{"formula": "C7V8", "sg": "P4_332", "case": "interstitial Co", "xc": "r²SCAN", "Eb of one added Co atom [eV]": -3.59, "relaxation volume Ω_rel of an interstitial cobalt atom [Å^3]": 9.2, "ΔM_tot of the cell on adding one Co atom [Bohr magnetons]": 0.00}
{"formula": "Ti4GeN2", "sg": "Cmcm", "case": "interstitial Co", "xc": "r²SCAN", "Eb of one added Co atom [eV]": -2.94, "relaxation volume Ω_rel of an interstitial cobalt atom [Å^3]": 13.0, "ΔM_tot of the cell on adding one Co atom [Bohr magnetons]": 0.00}